Calculated properties

## Sr4Pd5As5 [Cmcm]
r²SCAN results
atomic volume: 22.1 A^3/atom